tetragonal H₄Si₅C₂O₈ [No. 82]
functional: r2SCAN+rVV10
modulus of elasticity in shear: 18 GPa
modulus of elasticity in tension: 34 GPa

rhombohedral lithium osmate [No. 148]
functional: r2SCAN
net magnetic moment μ: 0.0 μB per atom

rhombohedral Ca1 O2 Sc1 [No. 166]
functional: r2SCAN
V/N: 12 Å3/atom

orthorhombic Cu1 Mn1 P2 Zn1 [No. 59]
functional: r2SCAN+rVV10
largest local moment: 3.46 μ_B
magnetic polarization J: 0.00 T
absolute spin polarisation at the Fermi level: 0.00 %
energy advantage of parallel spin alignment over the best alternative arrangement: -283 meV per magnetic atom

triclinic Ni1 O6 Sb3 [No. 1]
functional: r2SCAN+U+rVV10
remark: the magnetic order is undecided
largest local moment: 1.70 μ_B
magnetic polarization J: 0.04 T
energy advantage of parallel spin alignment over the best alternative arrangement: -11 meV per magnetic atom

rhombohedral La3 Sb1 Se4 Sr1 [No. 146]
functional: r2SCAN+rVV10
density: 5.96 g/cm³
ΔE vs. competing phases: 66 meV atom⁻¹
cohesive energy of the solid: 5.26 eV per atom

SiI2 [R-3], (11-20) surface
functional: r2SCAN
IP: 6.3 eV

Mn4RhAl [Amm2], (115) surface
functional: r2SCAN
specific surface energy: 1.9 J/m²

monoclinic C2 Pb7 [No. 11]
functional: r2SCAN
formation energy per atom: 0.0 eV per atom

tetragonal Fe1 Mn1 N2 [No. 115]
functional: r2SCAN
modulus of elasticity in shear: 52 GPa
modulus of elasticity in tension: 141 GPa

γ-lithium orthophosphate
functional: r2SCAN
bulk modulus: 77 GPa

Ca2LuY2Co5C5 [P42/mmc]
functional: r2SCAN
largest local moment: 1.48 μ_B
energy advantage of parallel spin alignment over the best alternative arrangement: -64 meV per magnetic atom